Simulation summary

crystal; space group; functional; shear modulus G [GPa]; Young's modulus [GPa]
2H-BaMnO3; P63/mmc, hexagonal; r²SCAN+U; 26; 72
orthorhombic GdCrO3; -; r²SCAN+U; 102; 262